DFT results

| Compound | Symmetry | System | Method | Remark | Result | lab value |
|---|---|---|---|---|---|---|
| GeSiN2O | P2_1 | substitutional aluminum on the silicon site (Al_{Si}), 1 out of 6 | PBEsol0 | - | calculated widest band gap in the vicinity of the Fermi level 4.534 eV; calculated energy gap between occupied and unoccupied states 1.018 eV; net μ_spin per cell 1 μB; largest on-site spin moment 0.326 μB | - |
| SiC | Imm2 | substitutional indium on the silicon site (In_{Si}) (site 2 of 3), 1 out of 15 | GFN1-xTB (tight binding) | doubtful | calculated widest band gap in the vicinity of the Fermi level 0.286 eV | undoped SiC (3C): band gap 2.3 eV (indirect; same value listed for 0 K and room temperature) |